Calculated properties

r2SCAN run on MgAg3Al2 intermetallic [P4/mmm] finished: volume-specific absorption cross-section σ_abs/V of a small sphere in H₂O (400–700 nm) = 10 μm²/μm³, volume-specific absorption cross-section σ_abs/V of a small sphere in H₂O (700–1350 nm) = 3.3 μm²/μm³
r2SCAN run on UNi2Si2 (uranium nickel silicide) [I4/mmm] finished: volume-specific absorption cross-section σ_abs/V of a small sphere in H₂O (400–700 nm) = 19 μm²/μm³, volume-specific absorption cross-section σ_abs/V of a small sphere in H₂O (700–1350 nm) = 5.1 μm²/μm³